## CdS (P63mc), inversion domain boundary of the type IDB* on (10-10), under 3% tensile strain along the plane's normal, counting the work against that constant stress, repeated every 30 Å
r2SCAN meta-GGA results
remark: not checked against measurements; a shift away from the gap comes only from the repetition
theoretical band gap narrowing: -0.007 eV
valence band edge relative to the perfect crystal's: 0.007 eV
conduction band edge relative to the perfect crystal's: 0.014 eV

## hexagonal beryllia (P63mc), I1 stacking fault on (0001), stretched by 3% perpendicular to the plane, with the work term for that constant stress included, periodic images 47 Å apart
TASK on r²SCAN geometries results
remark: not checked against measurements
theoretical band gap narrowing: 0.031 eV
valence band edge relative to the perfect crystal's: 0.020 eV
conduction band edge relative to the perfect crystal's: -0.011 eV

## cubic indium(III) antimonide (F-43m), (110) antiphase boundary, one fault every 30 Å, translated parallel to the plane from the ideal position, stretched 2% along both in-plane axes
r2SCAN meta-GGA results
remark: not checked against measurements; a shift away from the gap comes only from the repetition
theoretical band gap narrowing: 0.151 eV
valence band edge relative to the perfect crystal's: 0.315 eV
conduction band edge relative to the perfect crystal's: 0.164 eV

## GaN (P63mc), I2 stacking fault on (0001), under 3% compressive strain along the plane's normal, counting the work against that constant stress, repeated every 50 Å
r2SCAN meta-GGA results
remark: not checked against measurements
theoretical band gap narrowing: 0.072 eV
valence band edge relative to the perfect crystal's: 0.019 eV
conduction band edge relative to the perfect crystal's: -0.053 eV

## cubic gallium(III) phosphide (F-43m), coherent twin boundary with (111) as the twin plane, rotation twin, +2% biaxial in-plane strain (tension positive), recurring with a period of 34 Å
TASK on r²SCAN geometries results
remark: not checked against measurements; a shift away from the gap comes only from the repetition
theoretical band gap narrowing: 0.059 eV
valence band edge relative to the perfect crystal's: -0.006 eV
conduction band edge relative to the perfect crystal's: -0.064 eV

## SiC (P63mc), single Shockley stacking fault (3,1) on (0001), 4H polytype, Zhdanov numbers counted towards the Si face, under 2% tensile biaxial strain in the plane, repeated every 50 Å
r2SCAN meta-GGA results
remark: not checked against measurements; a shift away from the gap comes only from the repetition
theoretical band gap narrowing: 0.250 eV
valence band edge relative to the perfect crystal's: -0.007 eV
conduction band edge relative to the perfect crystal's: -0.256 eV

## hexagonal aluminum nitride (P63mc), I1 stacking fault on (0001), 2% biaxial tensile strain in the plane, periodic repeat of 52 Å
TASK on r²SCAN geometries results
remark: not checked against measurements
theoretical band gap narrowing: 0.108 eV
valence band edge relative to the perfect crystal's: 0.032 eV
conduction band edge relative to the perfect crystal's: -0.076 eV

## cubic boron arsenide (F-43m), intrinsic stacking fault (ISF) on (111), 2% biaxial tensile strain in the plane, periodic repeat of 47 Å
TASK on r²SCAN geometries results
remark: not checked against measurements; a shift away from the gap comes only from the repetition
theoretical band gap narrowing: -0.031 eV
valence band edge relative to the perfect crystal's: -0.017 eV
conduction band edge relative to the perfect crystal's: 0.014 eV

## cubic aluminum arsenide (F-43m), extrinsic stacking fault (ESF) on (111), with a periodicity of 52 Å
TASK on r²SCAN geometries results
remark: not checked against measurements; a shift away from the gap comes only from the repetition
theoretical band gap narrowing: -0.014 eV
valence band edge relative to the perfect crystal's: 0.020 eV
conduction band edge relative to the perfect crystal's: 0.034 eV

## cubic indium(III) arsenide (F-43m), (110) antiphase boundary, after in-plane translation away from the ideal configuration, under 2% in-plane biaxial compression, one fault every 30 Å
HSE06 on r²SCAN geometries results
remark: not checked against measurements
theoretical band gap narrowing: 0.186 eV
valence band edge relative to the perfect crystal's: 0.153 eV
conduction band edge relative to the perfect crystal's: -0.034 eV
theoretical band gap without the fault: 0.396 eV

## ZnO (P63mc), inversion domain boundary of the type IDB* on (10-10), under 2% tensile biaxial strain in the plane, repeated every 30 Å
TASK on r²SCAN geometries results
remark: not checked against measurements; a shift away from the gap comes only from the repetition
theoretical band gap narrowing: -0.011 eV
valence band edge relative to the perfect crystal's: 0.008 eV
conduction band edge relative to the perfect crystal's: 0.018 eV

## cubic silicon (Fd-3m), intrinsic stacking fault (ISF) on (111), compressed by 3% perpendicular to the plane, with the work term for that constant stress included, periodic images 52 Å apart
TASK on r²SCAN geometries results
remark: not checked against measurements; a shift away from the gap comes only from the repetition
theoretical band gap narrowing: -0.022 eV
valence band edge relative to the perfect crystal's: -0.013 eV
conduction band edge relative to the perfect crystal's: 0.009 eV

## hexagonal zinc(II) sulfide (P63mc), intrinsic I2 fault on the (0001) plane, with a periodicity of 50 Å
TASK on r²SCAN geometries results
remark: not checked against measurements
theoretical band gap narrowing: 0.020 eV
valence band edge relative to the perfect crystal's: 0.000 eV
conduction band edge relative to the perfect crystal's: -0.021 eV

## CdTe (F-43m), coherent twin boundary on (111), a rotation twin, under 3% tensile strain along the plane's normal, counting the work against that constant stress, repeated every 35 Å
HSE06 on r²SCAN geometries results
remark: not checked against measurements; a shift away from the gap comes only from the repetition
theoretical band gap narrowing: -0.002 eV
valence band edge relative to the perfect crystal's: 0.002 eV
conduction band edge relative to the perfect crystal's: 0.004 eV

## cubic boron nitride (F-43m), coherent twin boundary with (111) as the twin plane, ortho-twin, ε∥ = −2% (biaxial), boundary spacing 36 Å
r2SCAN meta-GGA results
remark: not checked against measurements; a shift away from the gap comes only from the repetition
theoretical band gap narrowing: -0.048 eV
valence band edge relative to the perfect crystal's: 0.013 eV
conduction band edge relative to the perfect crystal's: 0.061 eV